Compound	Space group	System	Functional	Cell spin magnetic moment [μB]	Maximum site-projected spin moment [μB]
rubidium molybdenum silver chloride Rb₂MoAgCl₆	Fm3̄m, cubic	Se replacing Cl, 1 in 18	DFT (PBEsol)	8	2.374